Al3Ni2U in Cmmm, Sc at the U position, 1 in 6 by DFT-r2SCAN -> density of states N(E) averaged over approximately E_F ± 0.4 eV 0.592 states/eV per atom, degree of spin polarisation around E_F 6.98 %, net magnetic moment of the simulation cell (spin only) 2.326 μ_B, largest on-site spin moment 2.247 μ_B
Al6AgNiTi4 in Imm2 by DFT-PBEsol -> density of states N(E) averaged over approximately E_F ± 0.4 eV 0.690 states/eV per atom
Al6Cu2Ni3Co in Amm2, neutral Cu-on-Ni antisite defect (site 1 of 3), 24-atom cell by DFT (LDA) -> density of states N(E) averaged over approximately E_F ± 0.4 eV 0.367 states/eV per atom
MoNb4CN4 in P3m1, neutral missing Nb atom (site 1 of 4), 40-atom cell by MS-PBEl -> density of states N(E) averaged over approximately E_F ± 0.4 eV 0.187 states/eV per atom
Pt2YGe in P6_3/mmc, Al at the Pt position, 1 in 16 by r2SCAN+rVV10 -> density of states N(E) averaged over approximately E_F ± 0.4 eV 0.371 states/eV per atom
NbMo2VSe8 in P-6m2, P at the Se position (site 4 of 4), 1 in 24 by r2SCAN+D3(BJ) (remark: doubtful) -> density of states N(E) averaged over approximately E_F ± 0.4 eV 0.247 states/eV per atom, degree of spin polarisation around E_F 7.91 %, net magnetic moment of the simulation cell (spin only) 5.132 μ_B
Pd5AgSn3 in P63/mcm, neutral Sn vacancy, 36-atom cell by DFT-r2SCAN -> density of states N(E) averaged over approximately E_F ± 0.4 eV 0.405 states/eV per atom
rock-salt HfC in Fm-3m, F substituting for C, 3.7% F by DFT-PBEsol -> density of states N(E) averaged over approximately E_F ± 0.4 eV 0.174 states/eV per atom
MnCuIn2S4 in I-42m by DFT-HSE06 -> density of states N(E) averaged over approximately E_F ± 0.4 eV 0.279 states/eV per atom, degree of spin polarisation around E_F -52.90 %, largest on-site spin moment 4.225 μ_B
VGe2 in I4/mmm, neutral B interstitial, 27-atom cell by DFT-HSE06 -> density of states N(E) averaged over approximately E_F ± 0.4 eV 0.323 states/eV per atom
Hf4C3S in R-3m, neutral O interstitial, 32-atom cell by BLYP -> density of states N(E) averaged over approximately E_F ± 0.4 eV 0.201 states/eV per atom
Ba8Sb5Te in I-4, neutral missing Ba atom (site 2 of 2), 28-atom cell by DFT-PBEsol -> density of states N(E) averaged over approximately E_F ± 0.4 eV 0.795 states/eV per atom
Sn5Cu2AgAu4 in P3m1 by DFT (LDA) -> density of states N(E) averaged over approximately E_F ± 0.4 eV 0.383 states/eV per atom
Ni2Si3 in P6_3/mmc, neutral missing Ni atom, 40-atom cell by rSCAN -> density of states N(E) averaged over approximately E_F ± 0.4 eV 0.273 states/eV per atom
Sc4AsTe3 in I4/mmm, I at the Te position (site 1 of 2), 1 in 12 by DFT-HSE06 -> density of states N(E) averaged over approximately E_F ± 0.4 eV 0.444 states/eV per atom
BaCa3Al8 in R3m, neutral Ba-on-Ca antisite (next to 12 Al, 3 Ba and 1 Ca), 48-atom cell by DFT-r2SCAN -> density of states N(E) averaged over approximately E_F ± 0.4 eV 0.476 states/eV per atom
CuMgCa in Pbcm by DFT (LDA) -> density of states N(E) averaged over approximately E_F ± 0.4 eV 0.545 states/eV per atom
D022 VAl3 in I4/mmm, Co substituting for V, 1 in 9 by DFT (LDA) -> density of states N(E) averaged over approximately E_F ± 0.4 eV 0.328 states/eV per atom
BiZr2Sc2As in I4mm by SOGGA -> density of states N(E) averaged over approximately E_F ± 0.4 eV 0.866 states/eV per atom
Cu3Ag2 in P4/nmm, Mg at the Ag position (13-fold site), 1 in 16 by DFT-PBEsol -> density of states N(E) averaged over approximately E_F ± 0.4 eV 0.295 states/eV per atom
Sn4AgPt2 in R-3m, neutral O interstitial, 28-atom cell by AM05 -> density of states N(E) averaged over approximately E_F ± 0.4 eV 0.323 states/eV per atom
ZnPt9Fe2 in P4/mmm, neutral Fe-on-Pt antisite defect (site 1 of 4), 48-atom cell by DFT-r2SCAN -> density of states N(E) averaged over approximately E_F ± 0.4 eV 0.644 states/eV per atom, degree of spin polarisation around E_F -6.11 %, net magnetic moment of the simulation cell (spin only) 42.01 μ_B, largest on-site spin moment 3.585 μ_B
Au2NiSc3 in P4/mmm by AM05 -> density of states N(E) averaged over approximately E_F ± 0.4 eV 0.830 states/eV per atom
GaCu2Au6 in C2/m by DFT-HSE06 -> density of states N(E) averaged over approximately E_F ± 0.4 eV 0.232 states/eV per atom